Relaxed structures from a DFT study of the reaction O-H* + AlMe2(OiPr) → O-AlMe(OiPr)* + CH4 (first ligand exchange) on hydroxylated wurtzite ZnO(0001), with 5.6 bridging OH per nm²

They can include metastable forms and reference structures, such as a clean host or a free molecule. Learned potentials proposed many of the starting structures, and made any amorphous part.

A slab (AlC4H21O55Zn48), relaxed in r2SCAN+rVV10 with the first 54 atoms held:
129
Lattice="11.174 0 0 -5.587 9.677 0 0 0 27.5" pbc="T T F"
H 0.863 1.576 6
H 6.45 1.576 6
H 0.863 4.802 6
H 6.45 4.801 6
H 0.863 8.027 6
H 6.45 8.027 6
O 0.86 1.577 6.964
O 6.447 1.577 6.964
O 3.672 3.197 6.997
O 9.259 3.197 6.997
O 0.86 4.803 6.964
O 6.447 4.803 6.964
O -1.915 6.423 6.997
O 3.672 6.423 6.997
O 0.86 8.028 6.964
O 6.447 8.029 6.964
O -1.915 9.648 6.997
O 3.672 9.649 6.997
Zn 4.475 1.585 7.592
Zn 10.062 1.585 7.592
Zn 1.898 3.19 7.625
Zn 7.486 3.19 7.625
Zn -1.112 4.81 7.592
Zn 4.475 4.81 7.592
Zn -3.689 6.416 7.625
Zn 1.899 6.416 7.625
Zn -1.112 8.036 7.592
Zn 4.475 8.036 7.592
Zn -3.689 9.642 7.625
Zn 1.898 9.642 7.625
O 4.606 1.587 9.586
O 10.193 1.587 9.586
O 1.751 3.179 9.559
O 7.339 3.179 9.559
O -0.981 4.812 9.586
O 4.606 4.812 9.586
O 1.752 6.405 9.559
O 7.339 6.405 9.559
O -0.981 8.038 9.586
O 4.606 8.038 9.586
O -3.836 9.63 9.559
O 1.751 9.63 9.559
Zn 3.638 3.2 10.166
Zn 9.225 3.2 10.166
Zn -1.949 6.425 10.166
Zn 3.638 6.425 10.166
Zn -1.949 9.651 10.166
Zn 3.638 9.651 10.166
Zn 0.864 1.565 10.272
Zn 6.451 1.565 10.272
Zn 0.864 4.791 10.272
Zn 6.451 4.79 10.272
Zn 0.864 8.016 10.272
Zn 6.451 8.016 10.272
O 3.592 3.166 12.138
O 9.175 3.214 12.126
O 3.598 6.39 12.15
O -1.982 6.46 12.1
O -1.979 9.608 12.117
O 3.598 9.671 12.148
O 0.863 1.574 12.23
O 6.48 1.607 12.24
O 0.899 4.769 12.229
O 6.454 4.805 12.234
O 0.92 8.021 12.248
O 6.412 8.028 12.2
Zn 4.556 1.546 12.692
Zn 10.133 1.617 12.737
Zn -1.032 4.84 12.668
Zn 4.548 4.771 12.735
Zn 4.523 8.03 12.724
Zn -1.001 8.021 12.762
Zn 1.786 6.376 12.945
Zn 7.387 6.448 12.865
Zn -3.803 9.613 12.861
Zn 1.787 9.666 12.936
Zn 1.793 3.157 12.958
Zn 7.393 3.223 12.953
O 4.543 1.44 14.61
O -1.053 4.953 14.557
O 10.097 1.714 14.685
O 4.522 4.681 14.693
O -0.927 8.024 14.687
O 4.425 8.031 14.663
O 7.362 6.522 14.81
O -3.826 9.562 14.818
O 7.381 0.073 14.968
O 1.8 3.075 14.986
O 7.396 3.309 14.992
O 1.798 6.293 14.977
Zn 9.311 0.049 15.346
Zn 0.735 1.456 15.432
Zn 6.311 1.692 15.446
Zn 3.73 3.036 15.41
Zn -1.83 3.374 15.438
Zn 6.351 4.957 15.384
Zn 3.72 6.345 15.362
Zn 0.862 8.011 15.421
Zn -1.951 9.544 15.354
Zn 0.683 4.699 15.488
Zn -1.935 6.462 15.476
Zn 6.239 8.03 15.537
O 10.94 0.036 16.649
O 5.351 6.348 16.658
O 5.06 2.486 16.877
O -0.479 3.798 16.87
H 2.876 8.217 17.227
H -0.84 4.579 17.341
O -1.542 6.514 17.295
O -1.604 9.414 17.296
O 0.844 8.054 17.398
H 10.877 0.157 17.601
H 4.335 0.6 17.561
H 5.347 3.072 17.582
H 5.346 6.352 17.62
H 7.571 0.757 17.843
Al -0.877 7.902 18.048
C 2.104 8.281 18.018
C 7.753 0.001 18.614
H 2.352 6.21 18.56
C 2.413 7.194 19.033
H 8.729 0.199 19.065
H 6.991 0.113 19.388
H 3.418 7.325 19.443
H 1.7 7.224 19.857
C -0.987 8.032 20.004
H -2.043 8.024 20.296
H -0.553 8.939 20.438
H -0.527 7.179 20.514

A slab (AlC4H21O55Zn48), relaxed in r2SCAN+rVV10 with the first 54 atoms held:
129
Lattice="11.174 0 0 -5.587 9.677 0 0 0 27.5" pbc="T T F"
H 0.863 1.576 6
H 6.45 1.576 6
H 0.863 4.802 6
H 6.45 4.802 6
H 0.863 8.027 6
H 6.45 8.027 6
O 0.86 1.577 6.964
O 6.447 1.577 6.964
O 3.672 3.197 6.997
O 9.259 3.197 6.997
O 0.86 4.803 6.964
O 6.447 4.803 6.964
O -1.915 6.423 6.997
O 3.672 6.423 6.997
O 0.86 8.028 6.964
O 6.447 8.029 6.964
O -1.915 9.648 6.997
O 3.672 9.648 6.997
Zn 4.475 1.585 7.592
Zn 10.062 1.585 7.592
Zn 1.898 3.19 7.626
Zn 7.486 3.19 7.626
Zn -1.112 4.81 7.592
Zn 4.475 4.81 7.592
Zn -3.688 6.416 7.626
Zn 1.898 6.416 7.626
Zn -1.112 8.036 7.592
Zn 4.475 8.036 7.592
Zn -3.688 9.642 7.626
Zn 1.898 9.642 7.626
O 4.606 1.587 9.586
O 10.193 1.587 9.586
O 1.752 3.179 9.559
O 7.339 3.179 9.559
O -0.981 4.812 9.586
O 4.606 4.812 9.586
O 1.752 6.405 9.559
O 7.339 6.405 9.559
O -0.981 8.038 9.586
O 4.606 8.038 9.586
O -3.836 9.63 9.559
O 1.752 9.63 9.559
Zn 3.638 3.2 10.166
Zn 9.225 3.2 10.166
Zn -1.949 6.425 10.166
Zn 3.638 6.425 10.166
Zn -1.949 9.651 10.166
Zn 3.638 9.651 10.166
Zn 0.864 1.565 10.272
Zn 6.451 1.565 10.272
Zn 0.864 4.791 10.272
Zn 6.451 4.79 10.272
Zn 0.864 8.016 10.272
Zn 6.451 8.016 10.272
O 3.594 3.152 12.109
O -1.977 6.444 12.122
O -1.987 9.616 12.112
O 0.841 1.6 12.202
O 6.52 1.575 12.236
O 9.208 3.241 12.158
O 6.44 4.767 12.2
O 3.597 6.423 12.154
O 6.412 8.049 12.187
O 3.606 9.618 12.171
O 0.877 4.803 12.264
O 0.906 8.023 12.259
Zn 4.583 1.549 12.648
Zn 10.123 1.584 12.722
Zn 4.532 4.78 12.681
Zn -1.033 4.863 12.777
Zn 7.34 6.43 12.79
Zn -1.012 8.037 12.757
Zn 4.564 8.009 12.841
Zn -3.828 9.649 12.84
Zn 1.801 3.158 12.913
Zn 7.393 3.213 12.927
Zn 1.806 6.405 12.976
Zn 1.804 9.637 12.982
O 4.63 1.456 14.559
O 4.475 4.66 14.596
O 10.058 1.621 14.662
O 7.222 6.42 14.696
O -0.985 8.054 14.695
O 1.733 0.036 14.768
O -1.068 5.002 14.752
O 4.591 7.95 14.796
O 1.844 3.101 14.903
O 7.413 3.29 14.962
O 1.811 6.346 15.037
O 1.812 9.672 15.052
Zn -1.991 9.645 15.277
Zn 6.362 1.677 15.431
Zn 3.755 3.026 15.35
Zn -1.839 3.29 15.352
Zn 0.772 4.679 15.412
Zn 6.275 4.888 15.39
Zn 3.794 6.296 15.431
Zn -2.106 6.544 15.393
Zn 3.793 9.612 15.387
Zn 0.777 8.005 15.507
Zn 0.685 1.551 15.553
Zn -4.599 8.09 15.669
O -0.225 3.294 16.667
O 5.415 9.663 16.72
O 5.12 2.594 16.825
O 5.133 5.7 16.871
O -2.901 7.554 16.855
O 3.719 0.346 17.238
H 2.744 7.91 17.292
H 4.288 1.127 17.391
H 5.351 3.343 17.387
O 0.007 7.878 17.412
H 5.537 6.304 17.503
H -0.275 3.377 17.623
H 1.614 5.68 17.622
H 10.967 0.071 17.677
Al -1.74 8.363 17.874
H 2.099 9.357 18.102
C 2.262 8.281 18.207
C 0.948 7.558 18.448
C 1.14 6.054 18.537
H 0.174 5.561 18.662
H 2.96 8.109 19.029
H 1.784 5.784 19.376
H 0.534 7.91 19.399
C -1.971 8.188 19.816
H -3.02 8.377 20.069
H -1.74 7.187 20.195
H -1.377 8.897 20.402

A slab (AlC4H21O55Zn48), relaxed in r2SCAN+rVV10 with the first 54 atoms held:
129
Lattice="11.174 0 0 -5.587 9.677 0 0 0 27.5" pbc="T T F"
H 0.863 1.576 6
H 6.45 1.576 6
H 0.863 4.802 6
H 6.45 4.802 6
H 0.863 8.027 6
H 6.45 8.027 6
O 0.86 1.577 6.964
O 6.447 1.577 6.964
O 3.672 3.197 6.997
O 9.259 3.197 6.997
O 0.86 4.803 6.964
O 6.447 4.803 6.964
O -1.915 6.423 6.997
O 3.672 6.423 6.997
O 0.86 8.028 6.964
O 6.447 8.029 6.964
O -1.915 9.648 6.997
O 3.672 9.648 6.997
Zn 4.475 1.585 7.592
Zn 10.062 1.585 7.592
Zn 1.898 3.19 7.626
Zn 7.486 3.19 7.626
Zn -1.112 4.81 7.592
Zn 4.475 4.81 7.592
Zn -3.688 6.416 7.626
Zn 1.898 6.416 7.626
Zn -1.112 8.036 7.592
Zn 4.475 8.036 7.592
Zn -3.688 9.642 7.626
Zn 1.898 9.642 7.626
O 4.606 1.587 9.586
O 10.193 1.587 9.586
O 1.752 3.179 9.559
O 7.339 3.179 9.559
O -0.981 4.812 9.586
O 4.606 4.812 9.586
O 1.752 6.405 9.559
O 7.339 6.405 9.559
O -0.981 8.038 9.586
O 4.606 8.038 9.586
O -3.836 9.63 9.559
O 1.752 9.63 9.559
Zn 3.638 3.2 10.166
Zn 9.225 3.2 10.166
Zn -1.949 6.425 10.166
Zn 3.638 6.425 10.166
Zn -1.949 9.651 10.166
Zn 3.638 9.651 10.166
Zn 0.864 1.565 10.272
Zn 6.451 1.565 10.272
Zn 0.864 4.791 10.272
Zn 6.451 4.79 10.272
Zn 0.864 8.016 10.272
Zn 6.451 8.016 10.272
O 9.22 0.013 12.127
O 3.579 3.187 12.13
O -1.99 6.379 12.131
O 3.575 6.443 12.141
O -1.975 9.617 12.11
O 6.453 1.565 12.201
O 9.169 3.222 12.155
O 6.42 4.779 12.209
O 6.469 8.018 12.212
O 0.907 8.051 12.222
O 0.894 1.547 12.253
O 0.889 4.809 12.269
Zn 4.553 1.563 12.696
Zn 10.151 1.625 12.733
Zn 4.523 4.813 12.702
Zn -1.015 8.008 12.675
Zn 4.561 8.054 12.685
Zn -1.02 4.804 12.789
Zn 1.788 3.17 12.939
Zn 7.322 3.171 12.931
Zn 7.348 6.382 12.878
Zn -3.754 9.591 12.928
Zn 1.818 9.676 12.918
Zn 1.775 6.452 12.966
O 4.467 1.537 14.602
O 4.415 4.834 14.636
O -1.001 7.897 14.58
O 4.562 8.105 14.614
O -0.985 1.745 14.693
O -0.977 4.8 14.77
O 7.297 6.327 14.843
O 7.52 0.069 14.877
O 7.237 3.152 14.894
O -3.684 9.506 14.926
O 1.776 3.123 14.992
O 1.77 6.525 15.024
Zn 9.38 0.066 15.336
Zn 3.734 3.149 15.31
Zn 9.123 3.246 15.305
Zn -1.997 6.414 15.251
Zn 3.721 6.511 15.325
Zn 0.82 1.414 15.392
Zn -1.761 9.537 15.438
Zn 0.853 4.819 15.463
Zn 6.201 4.767 15.534
Zn 6.314 7.964 15.538
Zn 0.755 8.229 15.495
Zn 6.178 1.46 15.673
O -0.208 9.496 16.644
O 10.969 0.09 16.672
O 5.27 3.175 16.721
O 5.327 6.473 16.674
H 3.186 4.853 17.246
O -1.656 6.611 17.244
O -2.182 3.822 17.273
H 2.112 2.546 17.445
H -1.2 7.455 17.396
O 0.468 4.729 17.488
H 10.878 0.206 17.621
H 8.131 3.594 17.634
H 5.227 6.521 17.629
H 5.059 3.112 17.657
Al -1.197 5.098 18.052
C 2.735 5.133 18.204
H 2.526 6.204 18.193
C 1.692 2.844 18.412
C 1.465 4.345 18.449
H 0.748 2.315 18.555
H 3.476 4.927 18.981
H 2.388 2.53 19.192
H 1.083 4.609 19.443
C -1.409 5.123 19.994
H -2.453 5.322 20.261
H -1.14 4.177 20.475
H -0.818 5.907 20.478
